Computed values

| Compound | Case | Functional | Remark | F 1s binding energy (referenced to the vacuum level of the adsorbate-free surface, calibrated to one measured line) [eV] |
|---|---|---|---|---|
| pristine (-111) facet of m-HfO$_2$ | F atom (bonded to C, and to Hf of the surface) of intact adsorbed hexafluorobutadiene, θ = 0.76 nm⁻² | PBEsol ΔSCF on r2SCAN+rVV10 geometries | its lab check passed, but had no case like this; at best metastable, as a reacted form is lower | 691.68 |